DFT results

crystal & space group & case & theory & remark & E_vac − EF [eV] \\
\hline
IrFe4 & - & (110) surface slab, about 9 Å thick ({310} on the underlying cubic axes) & hybrid DFT (HSE06) & - & 3.61 \\
AlTi2 (010) & Pnma & 9.0 Å film & r2SCAN+D3(BJ) & - & 4.43 \\
ordered In0.5Ga0.5Se0.5Te0.5 & - & Bi_{Se} defect in a sheet, 1 in 9 & r2SCAN-L & doubtful & 5.52 \\
CuNiSc (100) & Cmcm & 5.9 Å film & DFT (r2SCAN) & - & 4.01 \\